Calculated properties

- pristine TiN (100) facet, surface Ti atom (bonded to 5 N, and to N of the adsorbate; 0.1 Å below the adsorbate-free surface's top heavy atom; one of 2 alike) beside intact adsorbed SiH(NMe2)3, coverage 0.86 per nm²: RPBE ΔSCF on r²SCAN+rVV10 geometries (remark: its lab check passed, but had no case like this) Ti 2p3/2 relative binding energy (substrate line set to zero) -0.01 eV
- bare (001) surface of C54-TiSi2, surface Ti atom (bonded to 6 Si, and to O of the adsorbate; level with the adsorbate-free surface's top heavy atom) beside reacted N2O (split into N2 (on Ti) and O (on Si and Ti)), coverage 0.64 per nm²: RPBE ΔSCF on r²SCAN+rVV10 geometries (remark: its lab check passed, but had no case like this; the thin slab distorts; the surface is metastable, as it has a lower form; other products may be lower) Ti 2p3/2 relative binding energy (substrate line set to zero) 0.73 eV